crystal  case  method  remark  ¹⁷O quadrupolar coupling constant C_Q [MHz]
amorphous form of InGaZnO4  O atom (bonded to 2 In, 1 Ga and 1 Zn at 1.84 to 2.35 Å), pristine structure from quench run 7  LAK on r2SCAN geometries  such values missed their lab check; a learned potential made the glass  -2.44
amorphous In-Ga-O with In:Ga = 3:1  O atom (bonded to 2 In and 1 Ga at 1.83 to 2.31 Å), pristine structure from quench run 1  HSE06 on r2SCAN geometries  such values missed their lab check; a learned potential made the glass  4.95